Compound	Symmetry	System	Theory	Remark	Result	observed
NaGd₄S₅	#71	-	hybrid DFT (HSE06)	-	calculated band-gap energy 0.0 eV	-
SrMnSbF	P4/nmm	-	DFT (r2SCAN)	-	shear elastic modulus 29 GPa; Young's modulus (Y) 72 GPa	-
NdSiS3	P21/c	-	r2SCAN+rVV10	-	ρ 4.01 g cm⁻³; E_compound − E_competing phases 6 meV per atom	-
Sr3AlO4F	I4/mcm	temperature: 300	PET-OMAD, anharmonic (SCPH), on a structure that the potential relaxed and DFT didn't	-	static frequency of the softest supercell mode at 300 K from SCPH with an MLIP 33 cm⁻¹; static frequency of the softest cell-doubling mode at 300 K (SCPH, machine-learned potential) 33 cm⁻¹; lattice anharmonicity σ for thermal plus zero-point displacements at 300 K by SCPH with a machine-learning force field 0.23; vibrational free energy at 300 K from SCPH with a machine-learned potential 16.8 meV per atom; dynamical stabilization temperature (SCPH, machine-learned potential) 0.0 K; anharmonicity score at 300 K for classical nuclei from SCPH with an ML potential 0.22	-
Li₂CdO₂	#164	-	DFT (r2SCAN)	-	shear elastic modulus 56 GPa; Young's modulus (Y) 143 GPa	-
Mo₂Si	#140	-	phonons alone in r2SCAN, at 300 K	-	r2SCAN electron mean free path at 300 K, including any spin-orbit correction 3.1 nm; phonon-limited electrical resistivity at 300 K 34.52 μΩ cm	-
Lu₂WO₆	#13	-	hybrid DFT (HSE06)	-	magnetic moment per atom 0.0 Bohr magnetons per atom	-
Ag₂HgGeTeSe₃	#1	-	r2SCAN+rVV10	-	shear elastic modulus 13 GPa; Young's modulus (Y) 35 GPa	-
NaTlO₂	#166	-	G0W0@r2SCAN, before the exciton	-	calculated fundamental gap from G0W0 without electron–hole interaction 1.97 eV	-
ZrSnTe	#129	-	r2SCAN+rVV10, with independent particles	-	film extinction coefficient at 365 nm 2.78; film RI at 365 nm 3.56	-
AgInTeS	#24	-	DFT (r2SCAN)	-	ρ 5.48 g cm⁻³; E_compound − E_competing phases 31 meV per atom; E_coh 3.07 eV per atom	-
Ca₂TaMoO₆	#14	temperature: 300, grain: 50, mass of: Ca, mass: 89.0	Boltzmann equation in r2SCAN+U, with Ca's mass set to 89	without scattering by spins	κ_l,avg (300 K, BTE, r2SCAN+U, mass of one element modified) 5.90 W/(m·K); lattice thermal conductivity along the most conductive direction at 300 K from the Boltzmann transport equation (r2SCAN+U, atomic mass of one element changed) 6.16 W/(m·K); lowest directional κ_L at 300 K (r2SCAN+U, phonon BTE, one element's mass altered) 5.71 W/(m·K); ratio of κ_ph in the most conductive direction to that in the least conductive at 300 K with one element assigned a different mass (BTE, r2SCAN with Hubbard U) 1.08; average κ_L without isotope scattering at 300 K (r2SCAN+U BTE, one element's mass changed) 5.94 W/(m·K); κ_L along a at 300 K (r2SCAN+U BTE, one element's mass changed) 5.90 W/(m·K)	-
NaSbTeO₆	#163	-	DFT (r2SCAN)	-	lattice thermal conductivity along the most conductive direction at 300 K (BTE, r2SCAN) 17.75 W/(m·K)	-
CoAs₂O₆	#162	-	Boltzmann equation in the hybrid HSE06	without scattering by spins	max-to-min anisotropy ratio of the phonon thermal conductivity at 300 K from HSE06 BTE calculations 2.18; lattice contribution to the thermal conductivity at 300 K, minimized over direction (Boltzmann equation, HSE06 hybrid functional) 10.70 W/(m·K); κ_l,avg (HSE06, T = 300 K) 19.11 W/(m·K)	-
Zr₆ON₂(101̄1) surface	#162	-	DFT (r2SCAN)	-	work function 3.0 eV	-
RbCrSnS₄	#6	-	r2SCAN+rVV10	-	min. optical phonon freq. 54 cm⁻¹	-
Ge₂Sb₂Se₅	#164	-	r2SCAN+rVV10	-	magnetic moment per atom 0.0 Bohr magnetons per atom	-
ZrW₇	#123	-	DFT (r2SCAN)	-	ratio of the two largest principal plasma energies (smaller/larger) 1; solar absorptivity of a planar surface 37 %; T_vis (daylight, 10 nm thick film) 19 %; −ε_1/ε_2 at 633 nm 0.09; R(633 nm) 59 %; polarised reflectance contrast ΔR at 633 nm 1 points	-
orthorhombic SrSnO₃	#62	-	ensemble Monte Carlo (on r2SCAN's valleys corrected by HSE06)	-	peak electron drift velocity 2.18 10⁷ cm/s; electric field to reach 90% of the maximum electron drift velocity 370 kV/cm; electron mobility parallel to the electric field (Monte Carlo) 130 cm²/(V s); average carrier energy for electrons under a 300 kV/cm applied field 0.124 eV; electron ⟨v⟩ over the first 50 nm travelled at F = 300 kV/cm 1.60 10⁷ cm/s; electron drift velocity under an applied field of 300 kV/cm 1.68 10⁷ cm/s	-
Sc3Rh4Al	R-3m	-	phonons alone in r2SCAN, at 300 K	-	r2SCAN electron mean free path at 300 K, including any spin-orbit correction 32.5 nm; phonon-limited electrical resistivity at 300 K 12.17 μΩ cm	-
SmNbB₄	#65	spin-orbit: if heavy	phonons alone in r2SCAN, at 300 K	-	ρ_ph(300 K) from r2SCAN with any SOC correction 29.39 μΩ cm; r2SCAN electron mean free path at 300 K, including any spin-orbit correction 13.8 nm	-
Ba3V2O8	R-3m	-	hybrid DFT (HSE06)	-	calculated band-gap energy 5.4 eV	optical gap = 4.0 eV (rhombohedral, fundamental absorption boundary, optical absorption)
Bi₂MgO₄	#12	-	AMSET (on r2SCAN's bands)	-	photodiode electron mobility μ_n 36.2 cm²/(V s); μ_h (photodiode) 5.9 cm²/(V s)	-
YNiAl2	Cmcm	-	DFT (r2SCAN)	-	formation enthalpy -0.7 eV per atom	-
cubic Laves phase HfFe₂	-	-	DFT (r2SCAN)	-	volume 14 Å^3/atom	-
La₂Ni₂In	#127	-	DFT (r2SCAN)	-	bulk modulus 67 GPa	-
NaP₄N₇(311̄) surface	#15	-	DFT (r2SCAN)	perhaps lowered by a distortion	surface formation energy 1.6 J m-2	-
Ca₃Zn	#63	-	DFT (r2SCAN)	the magnetic order is undecided	max. atomic moment 0.10 μB; net magnetization 0.02 T; abs(P(E_F)) 2 %	-
CuV₂O₆	#2	-	r2SCAN+U with the gap of HSE06, with independent particles	-	film extinction coefficient at 248 nm 0.81; film RI at 248 nm 3.01	-
SrCdS₂	#62	-	r2SCAN, averaged at 300 K, over all directions	-	avg. m_h* 0.93 m_e	-
Sr₂LaSbO₆(010) surface	#14	-	DFT (r2SCAN)	-	surface formation energy 1.1 J m-2	-
Y2SeS2	Pnma	-	vdW-DF-cx	-	magnetic moment per atom 0.0 Bohr magnetons per atom	-